ruthenium oxide (RuO2) in P4_2/mnm (rutile-type structure, uniaxial tension along [100], other stresses relaxed) was studied in r²SCAN (remark: run without spin, though a magnetic state lies lower at the highest stress), where its true tensile stress at 15% strain equals 26.9 GPa.